Compound; Space group; Case; Functional; Remark; Result
B27 TiSi; -; (001) face, top layer Ti, then Si; r2SCAN; -; surface energy 2.00 J/m²
Ca6GaN5; P63/mcm; (10-11) face, top layer CaN, then Ca, from the bulk band edges; HSE06; -; electron affinity 2.34 eV
Sr2ZnWO6; P21/c; -; r2SCAN; -; "energy above hull 0.0 meV/atom; cohesive energy 5.72 eV/atom; density 6.92 g/cm³; formation energy with spin-orbit coupling -2.703 eV/atom"
BaGa2O4; Cmc21; (010) surface, ending in O over 2 Ga and, on the other side, ending in Ba over BaO2; r2SCAN; -; "mean surface energy 1.19 J/m²; filled surface states above valence top 0.51 eV; empty surface states below conduction bottom 0.29 eV; mean tensile surface stress averaged over directions -0.1 N/m"
Bi2O2(SO4); C2/c; -; r2SCAN; -; formation energy -1.48 eV per atom
2H-CuInO2; P63/mmc; V_O center, in the growth environment that most promotes this defect; r²SCAN with HSE06 band edges; further charges may be stable; formation energy with Fermi level at valence band top (charge 0) 2.51 eV
3C-SiC; -; Mo interstitial migration, q=+1, unpaired electrons: 1; RPA+ on HSE06's orbitals; this method missed its lab check; migration barrier (in all three dimensions) 2.04 eV
α-TiNI; Pmmn; N_i center; HSE06; further charges may be stable; "transition level above valence band (+1/-1) 0.12 eV; transition level below conduction band (+1/-1) 0.42 eV"
cubic GaAs; -; B_Ga-O_As pair; r2SCAN; -; binding energy (positive if they attract) (B_Ga(0) + O_As(+1) → B_Ga–O_As(+1)) 0.20 eV
RbSb2Po4; P-1; interstitial H; HSE06; further charges may be stable; "transition level above valence band (+1/-1) 0.47 eV; transition level below conduction band (+1/-1) 0.04 eV"
Li3SbO4; P2/c; Li_i center, in the growth environment that most promotes this defect; r²SCAN with HSE06 band edges; -; formation energy with Fermi level at valence band top (charge +1) -2.51 eV
Ba2Cu2Cd2S5; C2/m; interstitial H; r²SCAN with HSE06 band edges; -; emission width at 300 K (electron capture at charge 0) 0.37 eV
CaCu4In; F-43m; (111) face, top layer 3 Cu, then In; r2SCAN; -; work function 4.35 eV
Al10Ge2O19; Cmc21; (010) face, top layer AlO2, then Al; r2SCAN; -; surface energy 1.66 J/m²
Y3Au3Bi4; I-43d; Zr_Y center, in the growth environment that most promotes this defect; r²SCAN+rVV10 with HSE06 band edges; -; "formation energy with Fermi level at valence band top (charge +1) 0.51 eV; formation energy with Fermi level at valence band top (charge 0) 1.25 eV"
SrAlSi; P-6m2; (0001) face, top layer Sr, then AlSi; r2SCAN; -; work function 3.08 eV
In2AlAs3; I-4m2; As on In's site, in the growth that favours it most; r²SCAN+rVV10 with HSE06 band edges; -; formation energy with Fermi level in mid gap 1.24 eV
InSiSe3; P-31m; interstitial H, in the growth that favours it most; r²SCAN+rVV10 with HSE06 band edges; -; formation energy with Fermi level in mid gap 1.13 eV
La2CuMnSe5; Cmc21; neutral Se vacancy, site 4a at 0 0.05 0.64, Se-rich; r2SCAN; -; "unrelaxed formation energy 1.91 eV; change of net moment 1.6 μB"
SnTe; Pnma; small electron polaron; r²SCAN+rVV10; no self-trapped carrier was found; trapping energy 0.00 eV
MnGa0.5Ir0.5; P4/mmm; substitutionally disordered alloy; r2SCAN; -; formation energy -0.34 eV per atom
monoclinic HfO2; P21/c; V_Hf-V_O pair; HSE06; v_Hf(-4) may not be converged; binding energy (positive if they attract) (Fermi level at mid-gap) 3.44 eV
Al5C3N; P63/mmc; O_N center; r²SCAN with HSE06 band edges; -; "transition level above valence band (+1/0) 2.30 eV; transition level below conduction band (+1/0) 0.02 eV"
Ba5SrO6; C2/m; -; r2SCAN; -; "energy above hull 13 meV/atom; cohesive energy 5.20 eV/atom; density 5.85 g/cm³"